We ran r2SCAN+rVV10 on K2MgGeSeS3 (space group Cm) and found that its energy of mixing from K2MgGeSe4 and K2MgGeS4 in the I-42m structure is 4.401 meV/atom.